| Crystal | System | Functional | Remark | Relative Gibbs energy of the pre-reactive complex (25 °C, separated reactants as zero) [kJ mol⁻¹] | Gibbs free energy of the first transition state (Si-F bond formation) relative to the separated reactants at 25 °C [kJ mol⁻¹] | ΔG for forming the first intermediate, an adduct, from the separate reactants at 25 °C [kJ mol⁻¹] | Relative Gibbs energy of TS2 (hydrogen transfer, 25 °C, separated reactants as zero) [kJ mol⁻¹] | ΔG(separated reactants → adduct Int2) at 25 °C [kJ mol⁻¹] | ΔG(INT3, adduct) vs. separated reactants at 25 °C [kJ mol⁻¹] |
|---|---|---|---|---|---|---|---|---|---|
| Si–N scission reaction between F⁻ and a water-solvated silicon nitride cluster (Si(OH)3-NHSiH3) | explicit solvation by 3 further H2O, 1 mol dm⁻³ etchant, by an associative mechanism | PBE0-D3(BJ)/SMD//B3LYP-D4 | this method missed its lab check | 7.5 | 47.1 | 32.3 | 60.4 | 58.3 | 43.5 |